First-principles data

Experiment gives La2O3 (P-3m1) an electron affinity of 1.9 eV. With r2SCAN+D3(BJ)-ATM, we obtain for A-lanthana(0001) (18.6 Å slab) an electron affinity of 1.35 eV.
Calculations on FeB-type titanium monosilicide(001) in Pnma, No. 62 (5.0 Å slab) with GGA-PBE yield a work function of 4.30 eV.
With PBE+D3(BJ), we obtain for a neutral S vacancy (site 5 of 6) in TaMo3S6Se2 in Pm (24-atom cell, from the pure elements) a defect formation energy of 3.59 eV.
Calculations on As on the C site (site 4 of 4) in Si₈C₅Ge₃ in P-4, No. 81 (site fraction 1/10) with MACE-MPA-0 (machine-learned potential) yield a substitution energy of -0.13 eV.
Calculations on In₄Ga₂Se₃S₃ in Cm, No. 8 with HSE06@PBE yield a computed band gap of 1.81 eV.
With GGA-PBEsol, we obtain for P on the N site in Zr₂CN in R-3m, No. 166 (site fraction 1/7) a lattice constant a of 3.300 Å, a lattice constant c of 16.19 Å, a mean distance from the doped site to its 6 nearest neighbours of 2.464 Å and a change in volume per atom of 3.460 %.
With PBE+D3(BJ), we obtain for a 2D sheet of As₂Te₃ (arsenic tritelluride) in C2/m, No. 12 (1-layer) a cleavage energy of 0.56 J/m2.
Calculations on S on the P site in a sheet of AgBiPCl (+1% in-plane biaxial strain, 25% S doping) with HSE (remark: doubtful) yield an ionization energy of 3.95 eV.